DFT results

amorphous Ta1O1.82N0.45 on Ga2AsP by r2SCAN (remark: a learned potential made the glass; this method failed its lab check) -> density of the dielectric 7.367 g/cc, optical permittivity of the dielectric 4.704